At the GGA-PBEsol level, a neutral Cr monovacancy (site 3 of 3) in Cr5CsS8 (space group C2/m) (28-atom simulation cell, with respect to the elemental phases) (remark: not the ground state) shows a formation energy of 2.45 eV.
According to SevenNet-l3i5 (machine-learned potential), a neutral C interstitial in Nb5Mo4Al (space group P4/mmm) (40-atom cell, from the pure elements) has a formation energy of -0.35 eV.